crystal	system	method	remark	result
amorphous In-Ga-O with In:Ga = 1:1	Ga atom (with a share of the trapped electrons; neighbours O at 1.87, 1.95 and 1.96 Å; nearest metal In at 3.06 Å; 1.57 Å from the defect) at an O vacancy (charge 0; the missing O was bonded to 3 In and 1 Ga; nearest metals Ga at 1.6 Å, In at 2.1 Å, In at 2.3 Å, In at 2.6 Å and In at 3.2 Å)	LAK on r2SCAN geometries	such values missed their lab check; a learned potential made the glass; the sign means little, as η is near 1	nuclear quadrupole coupling constant C_Q of ⁷¹Ga -11.0 MHz; quadrupolar asymmetry 0.89
amorphous indium gallium zinc oxide with an atomic ratio of In:Ga:Zn = 1:1:2	Ga atom (bonded to 4 O; 2.37 Å from the defect) at interstitial H (charge -1; as a hydroxyl; nearest metals Ga at 2.3 Å, Ga at 2.4 Å, In at 2.8 Å, In at 2.8 Å and Zn at 2.9 Å)	DFT-r2SCAN	such values missed their lab check; a learned potential made the glass; it may ionize in a larger cell; metals trap two of the electrons, and in HSE06 such forms are almost never as stable as charge +1; includes a lasting rearrangement of the glass; the sign means little, as η is near 1	nuclear quadrupole coupling constant C_Q of ⁷¹Ga -11.5 MHz; quadrupolar asymmetry 0.90
amorphous Ga-Zn-O with Ga:Zn = 1:1	Ga atom (bonded to 4 O; 3.26 Å from the defect) at an O vacancy (charge 0; the missing O was bonded to 1 Ga and 2 Zn; nearest metals Ga at 1.4 Å, Zn at 1.5 Å, Zn at 1.8 Å, Ga at 3.3 Å and Ga at 3.4 Å)	LAK on r2SCAN geometries	such values missed their lab check; a learned potential made the glass	nuclear quadrupole coupling constant C_Q of ⁷¹Ga 22.6 MHz
amorphous In-Ga oxide (In:Ga = 2:1)	Ga atom (bonded to 4 O; 2.80 Å from the defect) at interstitial H (charge -1; as a hydroxyl; nearest metals In at 2.6 Å, In at 2.6 Å, Ga at 2.8 Å, Ga at 2.9 Å and In at 2.9 Å)	HSE06 on r2SCAN geometries	such values missed their lab check; a learned potential made the glass; it may ionize in a larger cell; metals trap two of the electrons, and in HSE06 such forms are almost never as stable as charge +1; includes a lasting rearrangement of the glass	nuclear quadrupole coupling constant C_Q of ⁷¹Ga -12.2 MHz
amorphous indium gallium zinc oxide with an atomic ratio of In:Ga:Zn = 1:1:4	Ga atom (bonded to 4 O at 1.79 to 1.94 Å), sample 6, generated by quenching, no defect introduced	DFT-r2SCAN	such values missed their lab check; a learned potential made the glass	nuclear quadrupole coupling constant C_Q of ⁷¹Ga -28.9 MHz; quadrupolar asymmetry 0.49
amorphous Ga-Zn-O with Ga:Zn = 2:1	Ga atom (bonded to 4 O; 3.60 Å from the defect) at an O vacancy holding two H (charge 0; as two H on metals; the missing O was bonded to 3 Ga; nearest metals Ga at 1.8 Å, Ga at 2.1 Å, Ga at 2.2 Å, Zn at 3.4 Å and Ga at 3.5 Å)	HSE06 on r2SCAN geometries	such values missed their lab check; a learned potential made the glass	nuclear quadrupole coupling constant C_Q of ⁷¹Ga 21.3 MHz
amorphous In-Ga-Zn oxide (In:Ga:Zn = 2:3:1)	Ga atom (bonded to 4 O; 3.23 Å from the defect) at an O vacancy (charge +2; the missing O was bonded to 2 Ga and 1 Zn; nearest metals Ga at 2.0 Å, Zn at 2.1 Å, Zn at 2.7 Å, Ga at 3.2 Å and Ga at 3.2 Å)	DFT-r2SCAN	such values missed their lab check; a learned potential made the glass; includes a lasting rearrangement of the glass	nuclear quadrupole coupling constant C_Q of ⁷¹Ga 20.4 MHz; quadrupolar asymmetry 0.72
amorphous In-Ga-O with In:Ga = 1:2	Ga atom (bonded to 4 O; to 5 O without the defect; 2.23 Å from the defect) at an O vacancy holding one H (charge -1; as H on metal; the missing O was bonded to 1 In and 3 Ga; nearest metals Ga at 1.7 Å, Ga at 1.9 Å, Ga at 2.2 Å, In at 2.5 Å and Ga at 3.4 Å)	LAK on r2SCAN geometries	such values missed their lab check; a learned potential made the glass; it may ionize in a larger cell; metals trap two of the electrons, and in HSE06 such forms are almost never as stable as charge +1	nuclear quadrupole coupling constant C_Q of ⁷¹Ga 20.4 MHz
amorphous Ga-Zn-O with Ga:Zn = 1:5	Ga atom (bonded to 4 O; 3.80 Å from the defect) at an O vacancy (charge 0; the missing O was bonded to 1 Ga and 3 Zn; nearest metals Ga at 1.6 Å, Zn at 1.7 Å, Zn at 2.6 Å, Zn at 2.8 Å and Ga at 3.2 Å)	HSE06 on r2SCAN geometries	such values missed their lab check; a learned potential made the glass	nuclear quadrupole coupling constant C_Q of ⁷¹Ga -9.0 MHz
amorphous indium gallium zinc oxide with an atomic ratio of In:Ga:Zn = 1:4:1	Ga atom (bonded to 4 O; to 5 O without the defect; 2.07 Å from the defect) at an O vacancy (charge +2; the missing O was bonded to 1 In and 2 Ga; nearest metals Ga at 2.1 Å, In at 2.1 Å, Ga at 2.6 Å, Ga at 3.0 Å and In at 3.5 Å)	LAK on r2SCAN geometries	such values missed their lab check; a learned potential made the glass	nuclear quadrupole coupling constant C_Q of ⁷¹Ga -19.4 MHz
amorphous In-Ga-Zn oxide (In:Ga:Zn = 3:2:1)	Ga atom (bonded to 5 O; 3.81 Å from the defect) at an O vacancy holding two H (charge 0; as two H on metals; the missing O was bonded to 2 In and 1 Ga; nearest metals Ga at 2.0 Å, In at 2.0 Å, In at 2.2 Å, Ga at 3.2 Å and Ga at 3.4 Å)	LAK on r2SCAN geometries	such values missed their lab check; a learned potential made the glass	nuclear quadrupole coupling constant C_Q of ⁷¹Ga 18.0 MHz
amorphous In-Ga-O with In:Ga = 1:5	Ga atom (bonded to 5 O; to 4 O without the defect; 3.85 Å from the defect) at an O vacancy (charge +2; the missing O was bonded to 2 In and 2 Ga; nearest metals Ga at 1.7 Å, Ga at 2.2 Å, In at 2.5 Å, In at 2.9 Å and Ga at 3.1 Å)	DFT-r2SCAN	such values missed their lab check; a learned potential made the glass; includes a lasting rearrangement of the glass; the sign means little, as η is near 1	nuclear quadrupole coupling constant C_Q of ⁷¹Ga 24.4 MHz; quadrupolar asymmetry 0.98
amorphous indium gallium zinc oxide with an atomic ratio of In:Ga:Zn = 1:2:1	Ga atom (bonded to 4 O at 1.83 to 1.88 Å) (the higher in coupling of 2 such), sample 6, generated by quenching, no defect introduced	DFT-r2SCAN	such values missed their lab check; a learned potential made the glass	nuclear quadrupole coupling constant C_Q of ⁷¹Ga 10.5 MHz; quadrupolar asymmetry 0.70
amorphous Ga-Zn oxide (Ga:Zn = 5:1)	Ga atom (bonded to 4 O; 2.32 Å from the defect) at interstitial H (charge +1; as a hydroxyl; nearest metals Ga at 2.3 Å, Ga at 2.4 Å, Ga at 2.7 Å, Ga at 2.9 Å and Ga at 3.0 Å)	LAK on r2SCAN geometries	such values missed their lab check; a learned potential made the glass	nuclear quadrupole coupling constant C_Q of ⁷¹Ga 18.8 MHz
amorphous indium gallium zinc oxide with an atomic ratio of In:Ga:Zn = 2:1:1	Ga atom (bonded to 4 O; 3.70 Å from the defect) at interstitial H (charge -1; as H on metal; nearest metals In at 1.8 Å, In at 2.7 Å, Zn at 2.8 Å, Zn at 2.9 Å and Zn at 3.5 Å)	LAK on r2SCAN geometries	such values missed their lab check; a learned potential made the glass; usually not the lowest form at this charge; the sign means little, as η is near 1	nuclear quadrupole coupling constant C_Q of ⁷¹Ga -10.3 MHz
amorphous Ga-Zn-O with Ga:Zn = 1:2	Ga atom (bonded to 4 O; 3.78 Å from the defect) at an O vacancy holding one H (charge +1; as H on metal; the missing O was bonded to 3 Ga; nearest metals Ga at 1.8 Å, Ga at 1.9 Å, Ga at 2.5 Å, Zn at 3.4 Å and Zn at 3.6 Å)	HSE06 on r2SCAN geometries	such values missed their lab check; a learned potential made the glass; includes a lasting rearrangement of the glass	nuclear quadrupole coupling constant C_Q of ⁷¹Ga 24.6 MHz
amorphous indium gallium zinc oxide with an atomic ratio of In:Ga:Zn = 1:3:6	Ga atom (bonded to 4 O; 3.58 Å from the defect) at an O vacancy holding one H (charge -1; as H on metal; the missing O was bonded to 4 Zn; nearest metals Zn at 1.6 Å, Zn at 1.8 Å, Zn at 1.8 Å, Zn at 2.3 Å and Zn at 3.1 Å)	HSE06 on r2SCAN geometries	such values missed their lab check; a learned potential made the glass; metals trap two of the electrons, and in HSE06 such forms are almost never as stable as charge +1	nuclear quadrupole coupling constant C_Q of ⁷¹Ga 16.8 MHz
amorphous indium gallium zinc oxide with an atomic ratio of In:Ga:Zn = 1:3:2	Ga atom (bonded to 4 O at 1.81 to 1.92 Å), sample 8, generated by quenching, no defect introduced	DFT-r2SCAN	such values missed their lab check; a learned potential made the glass	nuclear quadrupole coupling constant C_Q of ⁷¹Ga 13.2 MHz; quadrupolar asymmetry 0.27
Ga₂O₃ in the amorphous phase	Ga atom (bonded to 4 O; 1.45 Å from the defect) at an O vacancy (charge +2; the missing O was bonded to 3 Ga; nearest metals Ga at 1.4 Å, Ga at 2.0 Å, Ga at 2.3 Å, Ga at 2.7 Å and Ga at 3.3 Å)	HSE06 on r2SCAN geometries	such values missed their lab check; a learned potential made the glass	nuclear quadrupole coupling constant C_Q of ⁷¹Ga -16.9 MHz